First-principles data

Task: estimate the r2SCAN meta-GGA result for Ag substituting for Pt in Pt3In2 (space group P63/mmc) (1 in 24).
Answer: lattice parameter a 5.620 Å, lattice parameter c 13.87 Å, average of the 11 shortest interatomic distances from the doping site 2.859 Å and change in average atomic volume 0.427 %